Ti2MnFe (Fm-3m) / DFT-r2SCAN / shear modulus 45 GPa / Young's modulus (Y) 106 GPa
ZrSe (I4₁md) / r2SCAN+rVV10 / shear modulus 81 GPa / Young's modulus (Y) 201 GPa
Ni₂MgO₃ (Fm-3m) / DFT-r2SCAN / shear modulus 113 GPa / Young's modulus (Y) 286 GPa
Ni(HCO₂)₂·2H₂O (P2₁/c) / r2SCAN+U / shear modulus 16 GPa / Young's modulus (Y) 41 GPa
TiK₂O₃ (Cmcm) / r2SCAN+rVV10 / shear modulus 30 GPa / Young's modulus (Y) 77 GPa
wurtzite ZnTe (P6₃mc) / r2SCAN+rVV10 / shear modulus 25 GPa / Young's modulus (Y) 64 GPa; vs experiment: ZnTe (F-43m): shear modulus = 23 GPa (polycrystal, 298 K), Young's modulus = 61.1 GPa
Ac₂NaSbO₆ (P2₁/c) / DFT-r2SCAN / shear modulus 53 GPa / Young's modulus (Y) 135 GPa
Ni₄Ge₃Si (P2₁/m) / r2SCAN+rVV10 / shear modulus 77 GPa / Young's modulus (Y) 200 GPa